DFT results

derived from Berry phases for the Born charges (r2SCAN+U) run on Magnéli phase Ti7O13 finished: largest principal Born effective charge of Ti = 8.51 e